DFT results

Calculations on PaOsSb (F-43m, No. 216) with r²SCAN yield an atomic volume of 24 Å^3/atom.

Calculations on ThRh2Zn (P4/mmm, No. 123) with GGA-PBEsol yield an atomic volume of 17 Å^3/atom.